Calculated properties

We ran r2SCAN+U+rVV10 on PbMnI4 in P2/m, No. 10 and found that its net moment is 0.0 μB/atom.

We ran r2SCAN+U on FeCa$_{3}$O$_{5}$ in #71 (remark: the magnetic order is undecided) and found that its largest atomic moment is 3.38 μB, its magnetisation is 0.41 T, its size of the spin polarisation at Fermi level is 100 % and its lead of parallel spins over the best other order is 3 meV per magnetic atom.

We ran r²SCAN on GdRbO$_{2}$ in #166 and found that its energy of formation is -2.9 eV/atom.

When Mg$_{2}$CaN$_{2}$ in #164 is calculated with an optimally tuned hybrid (PBE-based), the calculated excess of the least direct gap over the band gap, by the optimally tuned hybrid is 0.00 eV, the tuned share of exact exchange at short range is 22.0 % and the spread of the Wannier function that it's tuned on is 1.65 Å².